Calculated properties

PBEsol predicts that ZrTi2N3 [P-3m1] has a D(E) averaged from about 0.2 eV below to about 0.2 eV above E_F of 0.370 states/eV per atom.
As measured, bulk InP (zincblende, F-43m) has a band gap of 1.34 eV (300 K, direct). HSE06@PBE gives the (110) surface of zinc-blende InP [F-43m] (4.2 Å film) a computed energy band gap of 2.37 eV.
r²SCAN+D3(BJ) gives an isolated sheet of WMoS3Se [Cm] (2L) a conduction-band effective mass of 0.40 mₑ.
PBEsol predicts that neutral antisite tin on the germanium sublattice (Sn_Ge) in TiSnGe2O8 [Cmmm] (24-atom supercell, referenced to the pure elements) has an E_f of 0.30 eV.
LDA gives In2GaSbAs2 [P3m1] (remark: doubtful: it includes the strain energy of another functional's geometry) an enthalpy of formation of -0.16 eV/atom.
LDA gives ordered Ge0.25Si0.75 [P3m1] (remark: doubtful: it includes the strain energy of another functional's geometry) an enthalpy of formation of 0.02 eV/atom.
r2SCAN gives SrZrAg2Ga2(100) surface [Imm2] (thickness t = 8.6 Å) a work function φ of 3.47 eV.
HSE06@PBE predicts that an isolated sheet of ordered AlTe0.5Se0.5 has a computed largest spacing between adjacent energy levels near the Fermi level of 2.219 eV and a computed E_LUMO − E_HOMO of 2.219 eV.
PBE predicts that silver-site copper (Cu_Ag) (site 1 of 2) in Ag3Cl2Br [Immm] (1 of 15 replaced) has a computed largest spacing between adjacent energy levels near the Fermi level of 0.937 eV and a computed E_LUMO − E_HOMO of 0.937 eV.
HSE06 predicts that an isolated sheet of ZrPI [P3m1] (2L) has a computed lowest direct bandgap of 1.363 eV.
r2SCAN gives the (010) surface of ZrTiO4 [P21212] (5.1 Å film) an E_vac − E_CBM of 3.71 eV.
PBE predicts that cesium cadmium bromide(10-10) surface [P6_3/mmc] (thickness t = 13.2 Å) has an E_vac − E_CBM of 2.81 eV.